formula & space group & system & theory & remark & result \\
\hline
VNi2Ag & No. 123 & - & HSE06 & doubtful & Fermi velocity averaged over the Fermi surface 4.826 10⁵ m/s \\
YTi2Mn3 & No. 123 & - & MACE-MPA-0 (machine-learned potential) & - & mean atomic volume 16.0 A^3/atom \\
Sc4GaN5 & No. 71 & - & PBEsol & - & speed of sound (shear waves, polycrystal) 5.411 km s⁻¹; Debye temperature derived from elastic moduli 804.7 K \\
TiAl3-type TaPd3 & - & (001) biaxial strain, ε = -1.5% & r2SCAN & - & min. optical phonon freq. at Γ (imag. as negative) 122.8 1/cm \\
NbTaSi2C4 & P3m1 & - & r2SCAN+SOC & - & mean atomic volume 12.3 A^3/atom \\
Li2ThSnSe4 & No. 10 & (001) biaxial strain, ε = -2% & SCAN & - & calculated minimum vertical band gap 1.175 eV \\
In4N3Sb & No. 160 & - & r2SCAN & - & D(E) averaged from about 0.2 eV below to about 0.2 eV above EF 0.178 states/eV per atom \\
CuAlCOCl4 & No. 2 & - & optB88-vdW & doubtful: it includes the strain energy of another functional's geometry & formation enthalpy -1.26 eV per atom \\